Computed values

1. Gd2MgTiO6 [P21/c]: r2SCAN electron DOS mass m_de 5.7 m0, effective density of states for electrons at T = 300 K 3.4e+20 per cm³, separation between the lowest conduction band and the next one of the same spin 0.01 eV, effective mass of holes 3.3 m0, hole density-of-states effective mass 3.8 m0, effective density of states in the valence band at 300 K 1.8e+20 per cm³
2. AgZnPS4 [I-4]: r2SCAN electron DOS mass m_de 4.5 m0, effective density of states for electrons at T = 300 K 2.4e+20 per cm³, E_CB2 − E_CB1 0.50 eV, effective mass of holes 1.1 m0, hole density-of-states effective mass 2.1 m0, effective density of states in the valence band at 300 K 7.8e+19 per cm³
3. Y2TeO6 [P21/c]: r2SCAN electron DOS mass m_de 0.84 m0, effective density of states for electrons at T = 300 K 1.9e+19 per cm³, E_CB2 − E_CB1 0.03 eV, effective mass of holes 6.4 m0, hole density-of-states effective mass 8.6 m0, effective density of states in the valence band at 300 K 6.3e+20 per cm³
4. MgMnSnF6 [P312]: r2SCAN+U electron DOS mass m_de 0.43 m0, effective density of states for electrons at T = 300 K 7e+18 per cm³, separation between the lowest conduction band and the next one of the same spin 1.65 eV, spin splitting between the conduction band edges 0.23 eV, effective mass of holes 2.0 m0, hole density-of-states effective mass 2.0 m0
5. Cu2ZnSnS4 [P-42c]: r2SCAN electron DOS mass m_de 0.13 m0, effective density of states for electrons at T = 300 K 1.1e+18 per cm³, E_CB2 − E_CB1 0.90 eV, effective mass of holes 0.81 m0, hole density-of-states effective mass 1.1 m0, effective density of states in the valence band at 300 K 2.7e+19 per cm³
6. V(BF4)F [C2/c]: r2SCAN+U electron DOS mass m_de 1.9 m0, effective density of states for electrons at T = 300 K 6.5e+19 per cm³, separation between the lowest conduction band and the next one of the same spin 0.18 eV, hole density-of-states effective mass 43 m0, effective density of states in the valence band at 300 K 7e+21 per cm³, energy separation to the next valence band of the same spin 0.02 eV
7. Sr2CdUO6 [P21/c]: r2SCAN electron DOS mass m_de 38 m0, effective density of states for electrons at T = 300 K 5.8e+21 per cm³, E_CB2 − E_CB1 0.00 eV, effective mass of holes 1.7 m0, hole density-of-states effective mass 4.8 m0, effective density of states in the valence band at 300 K 2.6e+20 per cm³
8. K2AgI3 [Pnma]: r2SCAN+rVV10 electron DOS mass m_de 0.33 m0, effective density of states for electrons at T = 300 K 4.7e+18 per cm³, E_CB2 − E_CB1 0.27 eV, effective mass of holes 5.3 m0, hole density-of-states effective mass 6.4 m0, effective density of states in the valence band at 300 K 4.1e+20 per cm³
9. KAg3O2 [Ibam]: r2SCAN electron DOS mass m_de 1.3 m0, effective density of states for electrons at T = 300 K 3.7e+19 per cm³, E_CB2 − E_CB1 1.32 eV, effective mass of holes 0.82 m0, hole density-of-states effective mass 0.89 m0, effective density of states in the valence band at 300 K 2.1e+19 per cm³
10. NdMoBO6 [P21/c]: r2SCAN electron DOS mass m_de 6.7 m0, effective density of states for electrons at T = 300 K 4.4e+20 per cm³, E_CB2 − E_CB1 0.00 eV, effective mass of holes 4.6 m0, hole density-of-states effective mass 6.8 m0, effective density of states in the valence band at 300 K 4.5e+20 per cm³
11. NaCoPO4 [Pnma]: r2SCAN+U electron DOS mass m_de 40 m0, effective density of states for electrons at T = 300 K 6.5e+21 per cm³, separation between the lowest conduction band and the next one of the same spin 0.00 eV, effective mass of holes 6.2 m0, hole density-of-states effective mass 8.6 m0, effective density of states in the valence band at 300 K 6.3e+20 per cm³
12. C14H17FO4 [P-1]: r2SCAN+rVV10 electron DOS mass m_de 4.7 m0, effective density of states for electrons at T = 300 K 2.6e+20 per cm³, E_CB2 − E_CB1 0.31 eV, hole density-of-states effective mass 18 m0, effective density of states in the valence band at 300 K 1.9e+21 per cm³, splitting of the top two valence bands 0.00 eV
13. C13H9BrF5N [Pc]: r2SCAN+rVV10 electron DOS mass m_de 2.2 m0, effective density of states for electrons at T = 300 K 8e+19 per cm³, E_CB2 − E_CB1 0.01 eV, effective mass of holes 29 m0, hole density-of-states effective mass 17 m0, effective density of states in the valence band at 300 K 1.8e+21 per cm³
14. Sr2CrSbO6 [P21/c]: r2SCAN+U electron DOS mass m_de 0.74 m0, effective density of states for electrons at T = 300 K 1.6e+19 per cm³, separation between the lowest conduction band and the next one of the same spin 0.13 eV, effective mass of holes 3.6 m0, hole density-of-states effective mass 4.3 m0, effective density of states in the valence band at 300 K 2.2e+20 per cm³
15. YCuSe2 [P-421m]: r2SCAN electron DOS mass m_de 0.36 m0, effective density of states for electrons at T = 300 K 5.5e+18 per cm³, E_CB2 − E_CB1 0.16 eV, effective mass of holes 1.0 m0, hole density-of-states effective mass 1.3 m0, effective density of states in the valence band at 300 K 3.7e+19 per cm³
16. LiInSnF6 [P-31c]: r2SCAN electron DOS mass m_de 0.64 m0, effective density of states for electrons at T = 300 K 1.3e+19 per cm³, E_CB2 − E_CB1 1.09 eV, effective mass of holes 1.3 m0, hole density-of-states effective mass 1.9 m0, effective density of states in the valence band at 300 K 6.8e+19 per cm³
17. FrTaSiS5 [P-1]: r2SCAN+rVV10 electron DOS mass m_de 1.5 m0, effective density of states for electrons at T = 300 K 4.6e+19 per cm³, E_CB2 − E_CB1 0.85 eV, effective mass of holes 1.4 m0, hole density-of-states effective mass 3.5 m0, effective density of states in the valence band at 300 K 1.6e+20 per cm³
18. MnUO4 [Cmmm]: r2SCAN+U electron DOS mass m_de 7.0 m0, effective density of states for electrons at T = 300 K 4.7e+20 per cm³, separation between the lowest conduction band and the next one of the same spin 0.00 eV, spin splitting between the conduction band edges 0.10 eV, effective mass of holes 1.3 m0, hole density-of-states effective mass 1.7 m0
19. Ta2Rh2GaSb [I-42d]: r2SCAN electron DOS mass m_de 0.45 m0, effective density of states for electrons at T = 300 K 7.7e+18 per cm³, E_CB2 − E_CB1 0.00 eV, effective mass of holes 0.73 m0, hole density-of-states effective mass 1.3 m0, effective density of states in the valence band at 300 K 3.9e+19 per cm³
20. Ga2O3 [Pbcn]: r2SCAN electron DOS mass m_de 0.24 m0, effective density of states for electrons at T = 300 K 2.9e+18 per cm³, E_CB2 − E_CB1 3.34 eV, effective mass of holes 3.4 m0, hole density-of-states effective mass 12 m0, effective density of states in the valence band at 300 K 1e+21 per cm³
21. Cs2Li2P2S6 [C2/m]: r2SCAN+rVV10 electron DOS mass m_de 1.5 m0, effective density of states for electrons at T = 300 K 4.5e+19 per cm³, E_CB2 − E_CB1 0.49 eV, effective mass of holes 1.7 m0, hole density-of-states effective mass 3.3 m0, effective density of states in the valence band at 300 K 1.5e+20 per cm³
22. C4H4Cl6Ga2N2 [P21/c]: r2SCAN+rVV10 electron DOS mass m_de 20 m0, effective density of states for electrons at T = 300 K 2.2e+21 per cm³, E_CB2 − E_CB1 0.00 eV, effective mass of holes 6.7 m0, hole density-of-states effective mass 6.0 m0, effective density of states in the valence band at 300 K 3.7e+20 per cm³
23. CaTaO2N [P21/c]: r2SCAN electron DOS mass m_de 0.79 m0, effective density of states for electrons at T = 300 K 1.8e+19 per cm³, E_CB2 − E_CB1 0.00 eV, effective mass of holes 0.68 m0, hole density-of-states effective mass 1.5 m0, effective density of states in the valence band at 300 K 4.6e+19 per cm³
24. C26H34N8NiO6S2 [P-1]: r2SCAN+rVV10 electron DOS mass m_de 12 m0, effective density of states for electrons at T = 300 K 1.1e+21 per cm³, separation between the lowest conduction band and the next one of the same spin 0.03 eV, spin splitting between the conduction band edges 0.01 eV, hole density-of-states effective mass 8.8 m0, effective density of states in the valence band at 300 K 6.5e+20 per cm³
25. RbLiTlBi [R3m]: r2SCAN+rVV10 electron DOS mass m_de 0.91 m0, effective density of states for electrons at T = 300 K 2.2e+19 per cm³, E_CB2 − E_CB1 1.54 eV, effective mass of holes 0.43 m0, hole density-of-states effective mass 1.4 m0, effective density of states in the valence band at 300 K 4e+19 per cm³
26. C14H17ClN2O3 [P-1]: r2SCAN+rVV10 electron DOS mass m_de 5.2 m0, effective density of states for electrons at T = 300 K 3e+20 per cm³, E_CB2 − E_CB1 0.12 eV, effective mass of holes 8.2 m0, hole density-of-states effective mass 9.6 m0, effective density of states in the valence band at 300 K 7.5e+20 per cm³
27. Cs3PdF6 [P4/mnc]: r2SCAN electron DOS mass m_de 3.2 m0, effective density of states for electrons at T = 300 K 1.4e+20 per cm³, separation between the lowest conduction band and the next one of the same spin 0.02 eV, hole density-of-states effective mass 19 m0, effective density of states in the valence band at 300 K 2e+21 per cm³, energy separation to the next valence band of the same spin 0.00 eV
28. FeB2 [Pnma]: r2SCAN electron DOS mass m_de 2.1 m0, effective density of states for electrons at T = 300 K 7.7e+19 per cm³, E_CB2 − E_CB1 0.00 eV, effective mass of holes 0.94 m0, hole density-of-states effective mass 1.4 m0, effective density of states in the valence band at 300 K 4.3e+19 per cm³
29. Ba3ZnU2O9 [P-3m1]: r2SCAN+U electron DOS mass m_de 8.2 m0, effective density of states for electrons at T = 300 K 5.9e+20 per cm³, separation between the lowest conduction band and the next one of the same spin 0.00 eV, hole density-of-states effective mass 32 m0, effective density of states in the valence band at 300 K 4.5e+21 per cm³, energy separation to the next valence band of the same spin 0.77 eV
30. C12H8O4Pb [C2/c]: r2SCAN+rVV10 electron DOS mass m_de 1.2 m0, effective density of states for electrons at T = 300 K 3.2e+19 per cm³, E_CB2 − E_CB1 0.28 eV, effective mass of holes 7.6 m0, hole density-of-states effective mass 8.2 m0, effective density of states in the valence band at 300 K 5.9e+20 per cm³
31. RuOsSb4 [P2/m]: r2SCAN electron DOS mass m_de 1.3 m0, effective density of states for electrons at T = 300 K 3.9e+19 per cm³, E_CB2 − E_CB1 0.59 eV, effective mass of holes 0.43 m0, hole density-of-states effective mass 0.43 m0, effective density of states in the valence band at 300 K 7e+18 per cm³
32. KLaSi(CN2)4 [P21212]: r2SCAN electron DOS mass m_de 8.3 m0, effective density of states for electrons at T = 300 K 5.9e+20 per cm³, E_CB2 − E_CB1 0.00 eV, effective mass of holes 4.1 m0, hole density-of-states effective mass 4.5 m0, effective density of states in the valence band at 300 K 2.4e+20 per cm³